DFT-r2SCAN gives SrCuTe₂O₆ in #15 a first moment of the normalized strontium partial phonon density of states of 118 cm^-1, a first moment of the normalized copper partial phonon density of states of 210 cm^-1, a first moment of the normalized tellurium partial phonon density of states of 179 cm^-1 and a first moment of the normalized oxygen partial phonon density of states of 409 cm^-1.
DFT-r2SCAN gives calcium hexaaluminate in #186 a first moment of the normalized calcium partial phonon density of states of 129 cm^-1, a first moment of the normalized aluminum partial phonon density of states of 445 cm^-1 and a first moment of the normalized oxygen partial phonon density of states of 527 cm^-1.
r2SCAN+U gives WTaCa₂O₆ in #146 a first moment of the normalized calcium partial phonon density of states of 197 cm^-1, a first moment of the normalized tantalum partial phonon density of states of 184 cm^-1, a first moment of the normalized tungsten partial phonon density of states of 170 cm^-1 and a first moment of the normalized oxygen partial phonon density of states of 421 cm^-1.
r2SCAN+rVV10 predicts that C4H4CdN10 in Pbcn has a first moment of the normalized cadmium partial phonon density of states of 116 cm^-1, a first moment of the normalized carbon partial phonon density of states of 964 cm^-1, a first moment of the normalized nitrogen partial phonon density of states of 709 cm^-1 and a first moment of the normalized hydrogen partial phonon density of states of 1714 cm^-1.
r2SCAN+U predicts that NaFePO4 in Pnma has a first moment of the normalized sodium partial phonon density of states of 195 cm^-1, a first moment of the normalized iron partial phonon density of states of 189 cm^-1, a first moment of the normalized phosphorus partial phonon density of states of 646 cm^-1 and a first moment of the normalized oxygen partial phonon density of states of 498 cm^-1.
DFT-r2SCAN predicts that GdPS in #62 has a mean phonon frequency of 209 cm^-1, a Debye temperature ΘD based on the mean phonon frequency ⟨ω⟩ of 402 K, a maximum phonon gap width Δω_max of 50 cm^-1, a zero-point energy (ZPE) of 38.9 meV atom⁻¹ and a mass-specific isochoric heat capacity at 298 K of 0.308 J g⁻¹ K⁻¹.
r2SCAN+U gives FeLiRb₂F₆ in #225 a first moment of the normalized rubidium partial phonon density of states of 103 cm^-1, a first moment of the normalized lithium partial phonon density of states of 235 cm^-1, a first moment of the normalized iron partial phonon density of states of 277 cm^-1 and a first moment of the normalized fluorine partial phonon density of states of 263 cm^-1.
r2SCAN+rVV10 gives AgAlTeSe in I212121 a first moment of the normalized silver partial phonon density of states of 74 cm^-1, a first moment of the normalized aluminum partial phonon density of states of 296 cm^-1, a first moment of the normalized tellurium partial phonon density of states of 113 cm^-1 and a first moment of the normalized selenium partial phonon density of states of 145 cm^-1.
DFT-r2SCAN gives TiGa₂O₅ in #15 a first moment of the normalized gallium partial phonon density of states of 221 cm^-1, a first moment of the normalized titanium partial phonon density of states of 292 cm^-1 and a first moment of the normalized oxygen partial phonon density of states of 460 cm^-1.
DFT-r2SCAN gives FeSi₆₄ in #215 a first moment of the normalized iron partial phonon density of states of 151 cm^-1 and a first moment of the normalized silicon partial phonon density of states of 334 cm^-1.
DFT-r2SCAN predicts that BiTaO4 in Pnna has a first moment of the normalized bismuth partial phonon density of states of 109 cm^-1, a first moment of the normalized tantalum partial phonon density of states of 178 cm^-1 and a first moment of the normalized oxygen partial phonon density of states of 423 cm^-1.
DFT-r2SCAN predicts that Ti₆CN₂ in #136 has a first moment of the normalized titanium partial phonon density of states of 267 cm^-1, a first moment of the normalized carbon partial phonon density of states of 583 cm^-1 and a first moment of the normalized nitrogen partial phonon density of states of 538 cm^-1.
r2SCAN+rVV10 predicts that Hg(HF)2(AsF6)2 in P-1 has a first moment of the normalized mercury partial phonon density of states of 78 cm^-1, a first moment of the normalized arsenic partial phonon density of states of 344 cm^-1, a first moment of the normalized hydrogen partial phonon density of states of 1512 cm^-1 and a first moment of the normalized fluorine partial phonon density of states of 339 cm^-1.
r2SCAN+rVV10 predicts that BaAgScTe3 in Cmcm has a first moment of the normalized silver partial phonon density of states of 89 cm^-1, a first moment of the normalized barium partial phonon density of states of 76 cm^-1, a first moment of the normalized scandium partial phonon density of states of 152 cm^-1 and a first moment of the normalized tellurium partial phonon density of states of 99 cm^-1.
r2SCAN+rVV10 gives CdLiSb in #216 a first moment of the normalized lithium partial phonon density of states of 246 cm^-1, a first moment of the normalized cadmium partial phonon density of states of 90 cm^-1 and a first moment of the normalized antimony partial phonon density of states of 110 cm^-1.
r2SCAN+rVV10 gives CdAg₂GeTe₄ in #82 a first moment of the normalized silver partial phonon density of states of 79 cm^-1, a first moment of the normalized cadmium partial phonon density of states of 95 cm^-1, a first moment of the normalized germanium partial phonon density of states of 175 cm^-1 and a first moment of the normalized tellurium partial phonon density of states of 108 cm^-1.